{"compound": "Zr3Ta2Ti3Si8", "space_group": "Pm", "system": "neutral vacant titanium site (VTi) (site 2 of 3), 32 atoms/cell", "method": "HSE06", "D(E) averaged from about 0.4 eV below to about 0.4 eV above EF [states/eV per atom]": 0.327}
{"compound": "InAlPSb", "space_group": "Pmm2", "method": "r2SCAN+rVV10", "computed largest Eg near the Fermi energy [eV]": 0.564, "computed electronic gap between occupied and empty levels [eV]": 0.564}
{"compound": "HfNi2Si2", "space_group": "I4/mmm", "method": "r2SCAN+SOC", "D(E) averaged from about 0.4 eV below to about 0.4 eV above EF [states/eV per atom]": 0.530}
{"compound": "Al2BAs3", "space_group": "I-4m2", "system": "Ga substituting for B, 1 in 5", "method": "r2SCAN", "a-axis length [Å]": 3.823, "lattice constant c [Å]": 16.62, "doped-site bond distance d_avg, averaged over the 4 nearest neighbours [Å]": 2.511, "relative change in volume per atom [%]": 2.781}
{"compound": "La6RhCo2", "space_group": "P-31m", "system": "(11-20) face, slab thickness = 13.9 Å", "method": "HISS", "remark": "doubtful: it includes the strain energy of another functional's geometry", "E_surf [J m⁻²]": 0.85}
{"compound": "SnGeO4", "space_group": "C2/m", "method": "HSE06", "volume [A^3/atom]": 13.1}
{"compound": "Au5Ag2In3", "space_group": "C2/c", "system": "(001) face, slab thickness = 5.2 Å", "method": "HSE06", "computed energy band gap [eV]": 0.00}
{"compound": "BaAgI3", "space_group": "C2/m", "method": "PBEsol", "incompressibility [GPa]": 20}
{"compound": "SrNi4In2", "space_group": "I4/mcm", "system": "(100) surface, 7.8 Å film", "method": "r2SCAN", "D(E) averaged from about 0.2 eV below to about 0.2 eV above EF [states/eV per atom]": 0.875}
{"compound": "W2P3", "space_group": "C2/m", "system": "Se substituting for P (site 1 of 3), 1 in 18", "method": "HSE06", "energy of substitution [eV]": 0.43}
{"compound": "strontium metatantalate (SrTa2O6)", "space_group": "P-31m", "system": "(11-20) face, slab thickness = 7.9 Å", "method": "r2SCAN", "ionisation energy [eV]": 7.83}
{"compound": "Ta2Mo2C3", "space_group": "C2/m", "system": "(001) face, slab thickness = 15.6 Å", "method": "r2SCAN", "E_surf [J m⁻²]": 2.35}